DFT results

At the r²SCAN (our DFT code, relaxing) level, a (10-13) grain boundary in Ru with S substituted at both the large- and small-volume sites (2× supercell) shows an E_seg per defect of -0.626 eV, an excess volume ΔV/A of 0.789 Å and a specific resistance γR of 0.6848 fΩ m². According to PET-MAD (a learned potential), O hopping along O-Si⁴⁺-O in amorphous SiO2, model D (around 40: Si-O-Si 123° and 128°) has an energy after the jump minus energy before of 1.41 eV and a hopping barrier of 2.50 eV. According to r²SCAN (VASP, relaxed, force limit: 0.01, spin orbit: False), the In-on-Si defect in atomic layer 4 (site 8, next to 4 Si atoms) of the Si/amorphous Ti0.50Si0.50 junction, wide sample 9 has a ΔE_seg (bulk reference) of -0.659 eV, an electron injection barrier shift of 0.327 eV and a dopant-induced volume change of 8.56 Å^3. At the PET-MAD (a learned potential) level, a Σ5(210) grain boundary in Rh with B in hole 1 and P for its roomy atom shows an E_seg per defect of -1.31 eV and an excess volume ΔV/A of 1.41 Å. According to HSE06 (our DFT code, free layers: 2, k points: 12, layers: 4), atomic oxygen on a +5% strained Pt(111) surface has an oxygen adsorption energy (θ = 1/4 ML) of -1.32 eV, an O adsorption energy (θ = 1/4 → 1/2 ML) of -1.00 eV, an E_ads(O) from 1/2 to 1 ML of 0.0978 eV and a Δφ(θ = 1/4 ML) of 0.34 eV. According to HSE06, N hopping along Si⁰-Si¹⁺-O at a thick Si(001)/SiO2 interface, model F (entry 10: Si-Si 2.53 Å, Si-O-Si 133°) at +1.0% strain has a formation energy referenced to the atom in crystalline Si of -1.95 eV, an energy after the jump minus energy before of 4.06 eV and a hopping barrier of 4.95 eV. According to the mean of r²SCAN and BEEF-vdW, O* on Rh(111) has an oxygen adsorption energy (θ = 1/4 ML) of -1.93 eV, an O adsorption energy (θ = 1/4 → 1/2 ML) of -1.57 eV, an E_ads(O) from 1/2 to 1 ML of -0.656 eV, a Δφ(θ = 1/4 ML) of 0.63 eV, a perpendicular O–substrate stretch at θ = 1/4 ML of 468 cm⁻¹ and a layer inversion energy for the two outermost layers under adsorbed oxygen of 0.00 eV per atom. According to PET-MAD (a learned potential, unrelaxed), B substituting for Ge on the film side of the interface between Ge and amorphous Ti0.50Ge0.50 (sample 1, site 3, coordinated by 5 Ti and 2 Ge) has a ΔE_seg (bulk reference) of 0.352 eV.